Cd2HgSe3 (Cc), +1.5% biaxial strain in the (001) plane
functional: optPBE-vdW
elastic strain energy: 2.627 meV atom⁻¹
average in-plane normal stress (+ tensile, − compressive): 1.020 GPa

InGa₄P₃As₂ (R3m), ε_[112̄0] = +1.5%, uniaxial
functional: GFN1-xTB (tight binding)
elastic strain energy: 1.398 meV atom⁻¹
σ_uniaxial (tensile > 0): 1.265 GPa

MgCd₃SSe₃ (R3m), -1% isotropic strain within the (0001) plane
functional: GGA-PBEsol
elastic strain energy: 1.478 meV atom⁻¹
average in-plane normal stress (+ tensile, − compressive): -0.890 GPa

Cd₄SeTe₃ (Pm), (001) biaxial strain, ε_∥ = -1.5%, ε_⊥ = 0
functional: bond-order (force field)
elastic strain energy: 4.386 meV atom⁻¹
average in-plane normal stress (+ tensile, − compressive): -1.495 GPa